Computed values

DD-PBE0 on HSE06 geometries gives the complex formed by F incorporated on the O sublattice and Ca incorporated on the Al sublattice (F_O–Ca_Al) in corundum (alumina) (charge -1, spin 1/2, about C1 symmetry, nucleus: Al with 5 O at 1.83 to 2.03 Å, with the most spin) (remark: this charge is never the stable one; the isotropic part lacks core polarization) a ²⁷Al isotropic hyperfine coupling constant of 768 MHz and a b(²⁷Al) = (A∥ − A_iso)/2 of 30.5 MHz.